Computed values

| Compound | Symmetry | Functional | Wavelength at the reflectance minimum [nm] | Reflectance at the local minimum of the reflection spectrum [%] |
|---|---|---|---|---|
| Sr2PdAuGa4 | Amm2 | r²SCAN | 530 | 44 |